Calculated properties

Q: What does GGA-PBEsol give for CaBi2S2O2 in Cm?
A: The bulk modulus is 25 GPa.

Q: What does DFT-LDA give for W2CoCu intermetallic in Pmm2, orthorhombic (keeping the W2CoPt lattice)?
A: The density of states within about 0.2 eV of the Fermi level is 0.842 states/eV per atom and the mean Fermi velocity is 3.236 10⁵ m/s.

Task: estimate the r²SCAN result for tetragonal BaO2 (uniaxial [110] strain of -1.5%).
Answer: lowest optical phonon at the zone centre (negative if imaginary) 160.6 cm⁻¹

Q: What does r²SCAN give for CaAg2Se2 (calcium silver selenide) in P-3m1, trigonal?
A: The mean electron effective mass is 0.14 m_e.

Q: What does GGA-PBEsol give for Mg2CdZn3Se6 (magnesium cadmium zinc selenide) in P3m1, trigonal?
A: The formation energy is -0.81 eV/atom.

Q: What does r2SCAN+rVV10 give for alpha-nitrogen (N) (pressurized to 3 GPa)?
A: The volume is 14.9 Å³/atom.

Task: estimate the WC result for SrBi2HfO6 (strontium bismuth hafnium oxide) in R3, rhombohedral (pressurized to 9 GPa).
Answer: calculated band gap 3.03 eV

Q: What does HSE give for Ag2CuSiS4 in I-4, tetragonal?
A: The volume is 20.4 Å³/atom.

Task: estimate the GGA-PBEsol result for NbWTiO9 in P3m1 (on the lattice of NbWIrO9).
Answer: density of states within about 0.4 eV of the Fermi level 0.617 states/eV per atom, spin polarisation near the Fermi level -4.84 % and largest spin moment on one atom 0.227 μB

Q: What does BEEF-vdW give for SrCaIr4Ge4 (strontium calcium iridium germanide) in Cmmm, orthorhombic ((001) in-plane biaxial strain of +1%)?
A: The volume is 19.4 Å³/atom.

Task: estimate the SCAN result for MgRh2AgB in P4/mmm.
Answer: density of states within about 0.2 eV of the Fermi level 0.166 states/eV per atom

Task: estimate the HSE result for Sc2Co3Ga intermetallic in R-3m, rhombohedral (remark: without LO-TO splitting).
Answer: highest zone-center phonon frequency 365 cm-1

Q: What does GGA-PBEsol give for CrPt5 in P4/mmm?
A: The formation energy is -0.12 eV/atom.

Task: estimate the PET-OMAD-S+D3(BJ) (machine-learned potential) result for kesterite-type Cu2ZnGeS4 ((100) in-plane biaxial strain of +3%) (remark: without LO-TO splitting).
Answer: highest zone-center phonon frequency 366 cm-1

Task: estimate the r2SCAN+SOC result for ZrZn5 intermetallic in Cmmm, orthorhombic.
Answer: calculated band gap 0.00 eV

Task: estimate the GGA-PBEsol result for HfTaNb2C4 (hafnium tantalum niobium carbide) in Cmmm, orthorhombic.
Answer: elastic Debye temperature 655.8 K

Q: What does DFT-LDA give for ScZnGaAl intermetallic in Pmmm, orthorhombic?
A: The density of states within about 0.2 eV of the Fermi level is 0.296 states/eV per atom and the mean Fermi velocity is 7.543 10⁵ m/s.

Task: estimate the WC result for CsZnTlF4 (cesium zinc thallium fluoride) in I4mm, tetragonal.
Answer: formation energy -2.26 eV/atom

Q: What does PET-OMAD-S (machine-learned potential) give for AuIrSe2 (gold iridium selenide) in R-3m, rhombohedral?
A: The volume is 21.7 Å³/atom.

Q: What does r²SCAN give for SrCaAgBi intermetallic in F-43m, cubic (remark: without LO-TO splitting)?
A: The highest zone-center phonon frequency is 143 cm-1.

Task: estimate the HSEsol result for Ca3BN3 in P4/mmm, tetragonal.
Answer: calculated smallest direct gap 1.358 eV

Task: estimate the r²SCAN result for BeCdSSe in Pmm2, orthorhombic (remark: without LO-TO splitting).
Answer: highest zone-center phonon frequency 509 cm-1

Q: What does MACE-MPA-0 (machine-learned potential) give for ZrHfRu2 in Fm-3m?
A: The formation energy is -0.73 eV/atom.

Task: estimate the HSE result for VGaO2 (vanadium gallium oxide) in R-3m, rhombohedral (remark: doubtful: a missing or small moment may come from starting with too little spin, or none).
Answer: calculated band gap 0.00 eV

Task: estimate the MACE-MPA-0 (machine-learned potential) result for Cd2MnTe3 (cadmium manganese telluride) in P63mc, hexagonal (remark: not the ground state).
Answer: shear modulus (Hill average) 12.38 GPa, Young's modulus (Hill average) 33.49 GPa, elastic constant C11 56.15 GPa, elastic constant C12 32.00 GPa, elastic constant C13 24.92 GPa and elastic constant C33 63.62 GPa

Q: What does r2SCANh give for SrGa2P2 (strontium gallium phosphide) in P63/mmc, hexagonal (keeping the SrAl2P2 lattice)?
A: The calculated smallest direct gap is 1.321 eV.

Task: estimate the rSCAN result for Pt3Rh in Cmmm.
Answer: density of states within about 0.2 eV of the Fermi level 1.791 states/eV per atom and mean Fermi velocity 3.350 10⁵ m/s

Task: estimate the HSE result for Pb2HfSe4 (lead hafnium selenide) in I4/mmm, tetragonal.
Answer: formation energy -0.74 eV/atom

Q: What does HSE give for ordered Ga0.5Al0.5Se in Pnma, orthorhombic?
A: The calculated smallest direct gap is 2.183 eV.

Task: estimate the PET-MAD-S 1.6 (machine-learned potential) result for W4Mo2C3Si3 in P3m1, trigonal (remark: without LO-TO splitting).
Answer: highest zone-center phonon frequency 737 cm-1

Q: What does GGA-PBEsol give for LaNiO3 (lanthanum nickel oxide) in Imma, orthorhombic (+1.5% [010]/[001] shear strain)?
A: The lowest optical phonon at the zone centre (negative if imaginary) is 82.12 cm⁻¹.

Q: What does GGA-PBEsol give for ordered BaTe0.75Se0.25 in Pm-3m, cubic?
A: The formation energy is -1.84 eV/atom.